Computed values

With HSE06, we obtain for an O vacancy near the interface of orthorhombic HfO2(100) on amorphous SiO2 (o-HfO2, d = 3.0 Å from interface 2, 4 Hf neighbours) (remark: one site in one model; a metastable level; the defect moves or rebonds away from this site; a nearby site is lower; a lower state of another sort isn't counted; this method missed its lab check) a transition level above valence band of orthorhombic HfO2 (+2/+1) of 4.57 eV, a transition level below conduction band of orthorhombic HfO2 (+2/+1) of 1.46 eV, a transition level above valence band of amorphous SiO2 (+2/+1) of 4.98 eV and a transition level below conduction band of amorphous SiO2 (+2/+1) of 2.49 eV.